crystal, space group, functional, calculated band gap including spin-orbit coupling [eV]
La6TeBr8, R-3, r2SCAN+rVV10, 0.00
Mn2Ni3Pt2, C2/m, r²SCAN, 0.00
VSb3Se8, R-3m, r2SCAN+rVV10, 0.00
Y3Rh2Ir, P-3m1, r²SCAN, 0.00
TlCdCo2Br8, P-1, r2SCAN+U+rVV10, 0.00
Sb3SeS3, P-1, HSE, 0.00
Y3Te2S, C2/m, r2SCAN+rVV10, 0.00
HfNbGe, I4/mmm, r²SCAN, 0.00
In6Sn, R-3, r²SCAN, 0.00
Ba3GdRe2O9, P6_3/mmc, r²SCAN, 0.00
Cu4AgAu5, P4/mmm, r²SCAN, 0.00
Sr3Pt2Sn3, C2/m, r²SCAN, 0.00